Computed values

SrAg2Si2 (I4/mmm, tetragonal), (100) slab, 6.6 Å slab | GGA-PBE | work function: 3.81 eV
LaSi2NbO8 (I-4m2, tetragonal), (100) slab, 10.4 Å slab | GGA-PBEsol | ionization energy: 6.95 eV